Calculated properties

| formula | space group | method | isomer shift of ⁵⁷Fe [mm/s] |
|---|---|---|---|
| monoclinic Rb$_4$FeCrO$_8$ | Cm | r2SCAN, calibrated | -1.01 |
| Cs3KFeCrO8 | P3m1 | r2SCAN, calibrated | -1.01 |